Computed values

1. ordered In0.5Ga0.5As (Cm, #8), +1.5% biaxial strain parallel to (001): SG4 lowest zone-center optical phonon frequency (negative if imaginary) 38.03 cm^-1
2. Zr2MoIn (P4/mmm, #123): PET-OMat-S (machine-learned potential) elastic tensor component C44 47.79 GPa, Poisson's ratio from the Hill-averaged bulk and shear moduli 0.307, polycrystalline P-wave velocity 4.690 km/s, transverse acoustic velocity vT in polycrystalline form 2.477 km/s, θD^el 300.2 K
3. Pt2Si2S5O (Cm): r2SCAN+rVV10 mass per unit volume 5.293 g/cc, average nearest-neighbor distance ⟨dNN⟩ 2.095 angstrom, length of lattice vector a 14.30 angstrom, b-axis length 3.282 angstrom, c-axis length 8.819 angstrom, β angle of the conventional unit cell 109.3 degrees
4. CdTlAsSe (R3m, #160): HSE06 (remark: doubtful: it includes the strain energy of another functional's geometry) ΔHf -0.32 eV per atom
5. Ba2Sb2O5 (P2_1/c, #14): r²SCAN (remark: doubtful) harmonic mean of the directional hole effective masses 1.335 mₑ
6. Cs2RbRhCl6 (Fm-3m, #225): PBEsol ΔHf -1.54 eV per atom
7. ordered Ba0.75Sr0.25AgP0.5As0.5 (Cm, #8): r²SCAN (remark: doubtful) CBM effective mass 0.46 mₑ
8. Sr3Ca5As4 (C2), +3.38% shear strain between [010] and [001]: SOGGA strain energy 2.203 meV/atom, shear stress component 0.744 GPa
9. LaMn2Sb2 (P-3m1, #164): MACE-MPA-0 (machine-learned potential) K0 39 GPa
10. GaSbOS2 (P4/nmm): HSE06+D3(BJ) lowest zone-center optical phonon frequency (negative if imaginary) -132.8 cm^-1
11. A15 V3Ga (Pm-3n, #223), under biaxial strain of +3% in the (001) plane, other dimensions fixed: LDA calculated energy band gap 0.00 eV; vs expt.: unstrained V3Ga (β, Cr3Si type, Pm-3n): band gap = 0 eV (a metal, no gap)
12. Na2HgSiS3Se (Cm, #8): PBEsol CBM effective mass 0.21 mₑ